DFT results

HfWRe2N6 in Amm2 (temperature: 300) was studied in HSE06 (remark: k-mesh untested), where its phonon thermal conductivity in the direction of highest conductivity at 300 K from HSE06 Boltzmann transport calculations equals 66.74 W/m-K, its orientation-averaged phonon thermal conductivity at 300 K excluding phonon-isotope scattering (BTE with the HSE06 hybrid functional) equals 55.64 W/m-K, its a-axis lattice thermal conductivity at 300 K (BTE, HSE06) equals 25.21 W/m-K, its BTE-calculated LTC along the b axis at 300 K using HSE06 equals 66.74 W/m-K and its HSE06 κph(300 K) along the crystallographic c axis from the Peierls–Boltzmann equation equals 66.00 W/m-K.

Within r²SCAN, tetragonal MnCoSi₄ in No. 142 is found to have a bulk modulus of 189 GPa.